formula; space group; case; functional; remark; result
zinc-blende InP; F-43m; Cd on In's site next to Mg on In's site; hybrid DFT (HSE06); the host may rearrange around Cd_In–Mg_In(0); binding energy (positive if they attract) (Cd_In(-1) + Mg_In(-1) + 2 h⁺ → Cd_In–Mg_In(0)) 0.08 eV
monoclinic HfZrO4; Pc; W_Hf–Sr_Hf, an ordered alloy; PBE0; the host may rearrange around Sr_Hf–W_Hf(+2); binding energy (positive if they attract) (Sr_Hf(0) + W_Hf(+2) → Sr_Hf–W_Hf(+2)) 0.47 eV
monoclinic InGaZnO4; P2/m; N_O–Mg_Zn, an ordered alloy; DFT (r2SCAN); "Mg_Zn–N_O(+5) has rearranged away from the named sites; Mg_Zn–N_O(+5) may not be converged; N_O(+5) may not be converged"; binding energy (positive if they attract) (Mg_Zn(0) + N_O(+5) → Mg_Zn–N_O(+5)) -0.79 eV
AlN; -; Ti_Al–Hf_Al; hybrid DFT (HSE06); -; "binding energy (positive if they attract) (Fermi level at the valence band's top) -0.51 eV; binding energy (positive if they attract) (Fermi level at mid-gap) -0.51 eV; binding energy (positive if they attract) (Fermi level at the conduction band's bottom) 0.76 eV; binding energy (positive if they attract) (between neutral defects) 1.00 eV"